Computed values

F4 Ir1 (Fdd2), (100) biaxial strain, ε = -0.5%; MACE-MPA-0 (machine-learned potential) (remark: doubtful: it relaxed to a cell whose proportions differ from the given one's by over 8%); average volume per atom: 14.2 Å3/atom
TaNbZn4Tl2 (P4/mmm), +1% biaxial strain in the (110) plane; r2SCAN meta-GGA; theoretical band-gap energy: 0.00 eV